Tellurium at the selenium position (Te_Se) in 1T-vanadium diselenide (space group P-3m1, No. 164) (1-in-18 replacement) was studied in PBEsol+DMFT, where its largest lasting moment of a d shell in the paramagnet equals 0.810 μB and its largest instantaneous moment of a d shell equals 2.015 μB. The (11-20) surface of Co3Ni2Ag (space group P-6m2) (3.8 Å film) was studied in PBEsol+DMFT, where its largest lasting moment of a d shell in the paramagnet equals 1.495 μB, its largest instantaneous moment of a d shell equals 1.842 μB and its mass enhancement of the quasiparticles equals 4.075. Calcium at the sodium position (Ca_Na) in LaNaNiO6W (space group P2_1/m, No. 11) (1-in-4 replacement) was studied in PBEsol+DMFT, where its largest lasting moment of a d shell in the paramagnet equals 1.859 μB and its largest instantaneous moment of a d shell equals 1.906 μB. nickel phosphorus triselenide (space group C2/m, No. 12) was studied in PBEsol+DMFT (remark: not the ground state), where its largest lasting moment of a d shell in the paramagnet equals 1.777 μB and its largest instantaneous moment of a d shell equals 1.851 μB. Within PBEsol+DMFT, iron at the gold position (Fe_Au) (next to 9 Au and 3 Sn) in Au5Sn (space group R32, No. 155) (1-in-20 replacement) is found to have a largest lasting moment of a d shell in the paramagnet of 2.807 μB and a largest instantaneous moment of a d shell of 2.885 μB. Within PBEsol+DMFT, Al3Nb2Ru (space group P6_3/mmc, No. 194) is found to have a largest lasting moment of a d shell in the paramagnet of 0.144 μB, a largest instantaneous moment of a d shell of 1.752 μB and a mass enhancement of the quasiparticles of 1.134. Within PBEsol+DMFT, copper at the cobalt position (Cu_Co) in Al5Co2Ni (space group R-3m, No. 166) (25% Cu substitution) is found to have a largest lasting moment of a d shell in the paramagnet of 0.804 μB and a largest instantaneous moment of a d shell of 1.582 μB. Within PBEsol+DMFT, neutral indium on the niobium site (In_Nb) (site 2 of 2) in C2InNb4Ni (space group P-6m2, No. 187) (32-atom host supercell) is found to have a largest lasting moment of a d shell in the paramagnet of 0.114 μB and a largest instantaneous moment of a d shell of 1.704 μB. Palladium at the silver position (Pd_Ag) (7-fold site) in Ag3F7Fe (space group Cm, No. 8) (1-in-9 replacement) was studied in PBEsol+DMFT, where its largest lasting moment of a d shell in the paramagnet equals 4.822 μB and its largest instantaneous moment of a d shell equals 4.839 μB. A neutral strontium vacancy (V_Sr) (site 1 of 2) in O9Sr3Ta2Ti (space group P-3m1, No. 164) (45-atom host supercell) was studied in PBEsol+DMFT, where its largest lasting moment of a d shell in the paramagnet equals 0.315 μB and its largest instantaneous moment of a d shell equals 1.330 μB. FeTeS (space group P2/m) was studied in PBEsol+DMFT, where its largest lasting moment of a d shell in the paramagnet equals 0.614 μB, its largest instantaneous moment of a d shell equals 1.747 μB and its mass enhancement of the quasiparticles equals 1.497. Within PBEsol+DMFT, vanadium at the chromium position in CoCrGa2Ir2Ti2 (space group P-4m2, No. 115) (1-in-4 replacement) is found to have a largest lasting moment of a d shell in the paramagnet of 2.493 μB and a largest instantaneous moment of a d shell of 2.992 μB. Within PBEsol+DMFT, aluminum at the zinc position (Al_Zn) in Ca3Ni2Sb4Zn2 (space group P-3m1, No. 164) (1-in-6 replacement) is found to have a largest lasting moment of a d shell in the paramagnet of 0.267 μB and a largest instantaneous moment of a d shell of 0.940 μB. Lead at the lithium position (Pb_Li) in cation-ordered rock-salt lithium orthoniobate (1-in-12 replacement) was studied in PBEsol+DMFT, where its largest lasting moment of a d shell in the paramagnet equals 0.507 μB and its largest instantaneous moment of a d shell equals 1.459 μB. A neutral Cu vacancy in Ba2CuAuO4 (space group P4/mmm) (32-atom cell) was studied in PBEsol+DMFT, where its largest lasting moment of a d shell in the paramagnet equals 0.036 μB and its largest instantaneous moment of a d shell equals 0.397 μB. CoFe3Mn (space group Cm, No. 8) was studied in PBEsol+DMFT, where its largest lasting moment of a d shell in the paramagnet equals 0.729 μB, its largest instantaneous moment of a d shell equals 2.129 μB and its mass enhancement of the quasiparticles equals 1.844.